Simulation summary

Compound  Space group  System  Method  Net spin on the atom (in its Voronoi cell) [electrons]
monoclinic HfO2  P21/c  substitutional Sc impurity at the Hf site complexed with an O-site vacancy, charge +2, spin 1/2, on the O site with 3 Hf at a mean 2.08 Å, about C1 symmetry, nucleus: Hf with 7 O at 2.03 to 2.23 Å, 2.19 Å from the atom with the most spin  DD-PBE0 on HSE06 geometries  -0.009
4H-SiC  -  substitutional O impurity at the C site complexed with a substitutional Sc impurity at the Si site, 4H polytype, charge 0, spin 1/2, on the hexagonal site of C and the quasi-cubic site of Si, about C1 symmetry, nucleus: Sc with 1 O at 2.05 Å and 3 C at 2.11 to 2.15 Å, part of the defect, 3.05 Å from the atom with the most spin  r2SCAN on HSE06 geometries  0.093